{"formula": "hexagonal Mn3Ga", "case": "vanadium substitutional on gallium, 1 in 6", "xc": "PBEsol+DMFT", "remark": "not the ground state", "max. long-lived d moment (PM state) [μB]": 3.339, "largest instantaneous d-shell magnetic moment [μB]": 3.543}
{"formula": "Pb2TiNbO6", "sg": "P4/mmm, #123", "xc": "PBEsol+DMFT", "max. long-lived d moment (PM state) [μB]": 0.174, "largest instantaneous d-shell magnetic moment [μB]": 1.461}
{"formula": "Mo15Co", "sg": "Pm-3m, #221", "xc": "PBEsol+DMFT", "max. long-lived d moment (PM state) [μB]": 0.890, "largest instantaneous d-shell magnetic moment [μB]": 1.756}
{"formula": "Mo3VTe8", "sg": "Imm2, #44", "xc": "PBEsol+DMFT", "max. long-lived d moment (PM state) [μB]": 0.628, "largest instantaneous d-shell magnetic moment [μB]": 2.000}
{"formula": "RuPt2Au", "sg": "R-3m, #166", "xc": "PBEsol+DMFT", "max. long-lived d moment (PM state) [μB]": 0.268, "largest instantaneous d-shell magnetic moment [μB]": 1.612, "QP mass enhancement": 1.127}
{"formula": "ScHfCo2(110)", "sg": "P4/mmm, #123", "case": "6.6 Å film", "xc": "PBEsol+DMFT", "max. long-lived d moment (PM state) [μB]": 0.264, "largest instantaneous d-shell magnetic moment [μB]": 1.460, "QP mass enhancement": 1.369}
{"formula": "Sc3MnNi2(110)", "sg": "P4/mmm, #123", "case": "4.4 Å film", "xc": "PBEsol+DMFT", "max. long-lived d moment (PM state) [μB]": 3.180, "largest instantaneous d-shell magnetic moment [μB]": 3.397}
{"formula": "PbNbF6", "sg": "Fm-3m, #225", "case": "tantalum substitutional on niobium (Ta_Nb), 1 in 4", "xc": "PBEsol+DMFT", "max. long-lived d moment (PM state) [μB]": 0.922, "largest instantaneous d-shell magnetic moment [μB]": 1.320}
{"formula": "HfNbTi2O8", "sg": "C222, #21", "xc": "PBEsol+DMFT", "max. long-lived d moment (PM state) [μB]": 0.190, "largest instantaneous d-shell magnetic moment [μB]": 1.179}
{"formula": "MnSb2O6", "sg": "P-31m, #162", "xc": "PBEsol+DMFT", "max. long-lived d moment (PM state) [μB]": 4.876, "largest instantaneous d-shell magnetic moment [μB]": 4.888}
{"formula": "Mg2NiO3", "sg": "P-3m1", "case": "(11-20) surface, 6.0 Å film", "xc": "PBEsol+DMFT", "max. long-lived d moment (PM state) [μB]": 1.901, "largest instantaneous d-shell magnetic moment [μB]": 1.928}
{"formula": "Ba2ZnO3", "sg": "C2/c, #15", "case": "ruthenium substitutional on zinc (Ru_Zn), 1 in 4", "xc": "PBEsol+DMFT", "max. long-lived d moment (PM state) [μB]": 1.784, "largest instantaneous d-shell magnetic moment [μB]": 2.019}